Simulation summary

| crystal | space group | case | functional | vdW-corrected r2SCAN ω_min over optical modes at Γ and cell-doubling modes [1/cm] |
|---|---|---|---|---|
| Cu2SrSiTe4 | I-42m | element: Cu | r²SCAN+rVV10 | 21 |
| AgRhSe2 | R3m | element: Ag | r²SCAN+rVV10 | 4 |